Computed values

TASK predicts that La$_{2}$HfTiO$_{4}$N$_{2}$ (space group P2$_{1}$) has a calculated excess of the least direct gap over the band gap in TASK of 0.38 eV.